First-principles data

Ti4TaN4 in I4/m; r2SCAN meta-GGA; crystallographic density Dx 7.44 g cm⁻³; E_hull (compound itself excluded from the hull) 40 meV atom⁻¹; cohesive energy 6.79 eV per atom; total density of states (TDOS) at EF 0.40 per eV per atom
LaTa2Ru3 in R3m; r2SCAN meta-GGA; crystallographic density Dx 11.83 g cm⁻³; E_hull (compound itself excluded from the hull) 322 meV atom⁻¹; cohesive energy 6.53 eV per atom; total density of states (TDOS) at EF 0.61 per eV per atom
GaV4Te4Se4 in F-43m; r2SCAN+rVV10; crystallographic density Dx 6.00 g cm⁻³; E_hull (compound itself excluded from the hull) 38 meV atom⁻¹; cohesive energy 4.08 eV per atom
CuMg4Zn12Be2AlTe20 in I-4; r2SCAN meta-GGA; crystallographic density Dx 5.10 g cm⁻³; E_hull (compound itself excluded from the hull) 22 meV atom⁻¹; cohesive energy 2.74 eV per atom
Zr24RuW7N48 in Cm; r2SCAN meta-GGA; crystallographic density Dx 7.08 g cm⁻³; cohesive energy 6.73 eV per atom
Mg4Pd7Bi in P4/nmm; DFT (PBEsol); crystallographic density Dx 8.70 g cm⁻³; E_hull (compound itself excluded from the hull) 78 meV atom⁻¹; total density of states (TDOS) at EF 0.43 per eV per atom
Cu3ZnAl2 in P-3m1; r2SCAN meta-GGA; crystallographic density Dx 6.76 g cm⁻³; E_hull (compound itself excluded from the hull) 21 meV atom⁻¹; cohesive energy 3.58 eV per atom; total density of states (TDOS) at EF 0.15 per eV per atom
CdTa2F12 in P-1; r2SCAN+rVV10; crystallographic density Dx 5.54 g cm⁻³; E_hull (compound itself excluded from the hull) -17 meV atom⁻¹; cohesive energy 5.19 eV per atom